DFT (PBEsol) gives NaW2O4 (Fd-3m) (at 3 GPa) an electronic DOS in a window of about ±0.4 eV centered on the Fermi energy of 0.645 states/eV per atom.
DFT-LDA gives HfMn2 (P6_3/mmc) ((11-20)-plane biaxial strain: +1%) an electronic DOS in a window of about ±0.4 eV centered on the Fermi energy of 1.279 states/eV per atom, an energy relative to the unstrained structure of 1.947 meV per atom and a mean in-plane stress (negative in compression) of 2.346 GPa.
DFT (PBEsol) gives NiCo2S4 (Fd-3m) (+1.6% strain along the [110] axis, no transverse cell relaxation) an electronic DOS in a window of about ±0.4 eV centered on the Fermi energy of 0.534 states/eV per atom, an energy relative to the unstrained structure of 2.195 meV per atom and a stress along the uniaxial loading direction (positive for tension) of 3.499 GPa.
DFT (PBE) gives CoPtNi6Si4 (Pm) (uniaxial strain ε = +1.6% along [010]) an electronic DOS in a window of about ±0.4 eV centered on the Fermi energy of 0.459 states/eV per atom, an energy relative to the unstrained structure of 1.734 meV per atom and a stress along the uniaxial loading direction (positive for tension) of 2.997 GPa.